Calculated properties

crystal	symmetry	system	functional	result
tetragonal MnRh₃Zn₄	P4/mmm	-	r2SCAN	mean density of states in a window of roughly ±0.4 eV centred on EF 0.450 states/eV per atom; spin polarization near the Fermi level -12.41 %; largest atomic spin magnetic moment 3.961 μB
rhombohedral AlNb₂V₃	R3̄m	neutral niobium vacancy defect, 24-atom cell	LDA	mean density of states in a window of roughly ±0.4 eV centred on EF 1.111 states/eV per atom
tetragonal rutile vanadium dioxide	-	sulfur on the oxygen site, 1 in 16	r2SCAN-L	mean density of states in a window of roughly ±0.4 eV centred on EF 0.325 states/eV per atom; spin polarization near the Fermi level 94.02 %; total spin magnetic moment of the cell 8 μB; largest atomic spin magnetic moment 1.327 μB
monoclinic La₈P₄S₃	C2/m	-	PBEsol	mean density of states in a window of roughly ±0.4 eV centred on EF 0.583 states/eV per atom; GH 40.39 GPa; Hill-averaged Young's modulus 102.2 GPa; VRH Poisson's ratio 0.266; polycrystalline P-wave velocity 4.829 km s⁻¹; polycrystalline shear wave velocity 2.727 km s⁻¹
hexagonal AgCuO₂	P6₃/mmc	zinc on the copper site, 1 in 8	PBEsol	mean density of states in a window of roughly ±0.4 eV centred on EF 0.635 states/eV per atom; spin polarization near the Fermi level 10.54 %; total spin magnetic moment of the cell 7.515 μB; largest atomic spin magnetic moment 0.693 μB
tetragonal La₁₀O₃Sn₄	I4/mmm	neutral lanthanum vacancy defect (site 3 of 4), 34-atom cell	r2SCAN+SOC	mean density of states in a window of roughly ±0.4 eV centred on EF 0.794 states/eV per atom
monoclinic Ir₃S₂Te₄	C2/m	-	PBEsol	mean density of states in a window of roughly ±0.4 eV centred on EF 0.213 states/eV per atom
Mg2La8In	C2/m	-	LDA	mean density of states in a window of roughly ±0.4 eV centred on EF 1.109 states/eV per atom
orthorhombic Ba₈Pt₅	Amm2	neutral barium vacancy defect (9-fold site), 26-atom cell	r2SCAN	mean density of states in a window of roughly ±0.4 eV centred on EF 0.593 states/eV per atom
tetragonal Al₅PdZr	P4/mmm	-	mBEEF	mean density of states in a window of roughly ±0.4 eV centred on EF 0.369 states/eV per atom
orthorhombic Co₃Cu₄Ni	Amm2	neutral cobalt vacancy defect (next to 4 Co, 6 Cu and 2 Ni), 32-atom cell	PBEsol	mean density of states in a window of roughly ±0.4 eV centred on EF 0.907 states/eV per atom; spin polarization near the Fermi level -60.05 %; total spin magnetic moment of the cell 19.48 μB; largest atomic spin magnetic moment 1.649 μB
rhombohedral Hf₄InTe₈	R3̄m	-	r2SCAN	mean density of states in a window of roughly ±0.4 eV centred on EF 0.334 states/eV per atom
hexagonal BaRh₆SrZn₄	P6/mmm	-	LDA (VWN)	mean density of states in a window of roughly ±0.4 eV centred on EF 1.110 states/eV per atom
trigonal C₃Nb₂Ta₄	P31m	neutral tantalum on the niobium site, 27-atom cell	HSE06	mean density of states in a window of roughly ±0.4 eV centred on EF 0.197 states/eV per atom
monoclinic Co₄Si₅	P2₁/m	gold on the cobalt site (site 1 of 4), 1 in 16	HSE06	mean density of states in a window of roughly ±0.4 eV centred on EF 0.106 states/eV per atom
orthorhombic BiLa₄NP₂	Cmcm	neutral phosphorus vacancy defect, 32-atom cell	r2SCAN	mean density of states in a window of roughly ±0.4 eV centred on EF 0.345 states/eV per atom
tetragonal In₄La₂MgZn₃	P4̄m2	-	WC	mean density of states in a window of roughly ±0.4 eV centred on EF 0.358 states/eV per atom
tetragonal InLa₂MgN	P4/mmm	neutral magnesium vacancy defect, 30-atom cell	r2SCAN	mean density of states in a window of roughly ±0.4 eV centred on EF 0.482 states/eV per atom
rhombohedral HfLaP₂	R3̄m	neutral hafnium on the lanthanum site, 28-atom cell	HSE06	mean density of states in a window of roughly ±0.4 eV centred on EF 0.301 states/eV per atom
MnCo2Sn	Fm-3m	Cr substituting for Mn, 1 in 8	r2SCAN	mean density of states in a window of roughly ±0.4 eV centred on EF 0.544 states/eV per atom; spin polarization near the Fermi level 10.67 %; total spin magnetic moment of the cell 40.22 μB; largest atomic spin magnetic moment 3.476 μB
orthorhombic OTi₃Zn	Cmcm	neutral titanium vacancy defect (site 1 of 2), 30-atom cell	PBEsol	mean density of states in a window of roughly ±0.4 eV centred on EF 0.729 states/eV per atom
Hf7TiIr4	Cm	far pair	r2SCAN+SOC	mean density of states in a window of roughly ±0.4 eV centred on EF 0.561 states/eV per atom
orthorhombic N₂SiTi₄	Cmcm	carbon on the nitrogen site, 1 in 12	r2SCAN	mean density of states in a window of roughly ±0.4 eV centred on EF 0.483 states/eV per atom
tetragonal Al₂InSc₅	I4/mcm	neutral indium on the scandium site (12-fold site), 32-atom cell	r2SCAN+SOC	mean density of states in a window of roughly ±0.4 eV centred on EF 0.907 states/eV per atom